Calculated properties

| compound | system | functional | remark | activation energy from the adsorbed reactant [eV] |
|---|---|---|---|---|
| reaction Ru(chd)(CO)3* → Ru(chd)(CO)2* + CO* on Al-terminated RuAl(100) precovered with 1.2 chd per nm² | 1.61 nm² cell, chd: 1,3-cyclohexadiene | r2SCAN+rVV10//rev-vdW-DF2 | the same calculation in rev-vdW-DF2 missed its lab check on clean surfaces' barriers; the saddle has no imaginary mode on a rigid slab; DFT didn't follow the whole path | 0.88 |